DFT results

* Ti-doped Zn2SnO4 (P4122) with 3.12% of the Zn sites substituted (7.7×10²⁰ cm⁻³), periodic supercell, dopant charge state q = 0, site next to 6 O, undoped r2SCAN cell parameters, SOC not included: TASK on r²SCAN geometries (remark: not checked against measurements) mean energy of the lowest Ti d resonance in the minority spin channel of the conduction band relative to the VBM 5.06 eV, bottom of the lowest Ti d level in the minority-spin channel of the conduction band, relative to the valence band maximum 4.85 eV, top of the lowest spin-minority Ti d-derived band in the CB, measured from the VBM 5.42 eV, occupation of the lowest minority-spin Ti d level in the conduction band 0.0 %, Ti contribution to the lowest Ti d level in the conduction band, minority-spin channel 65 %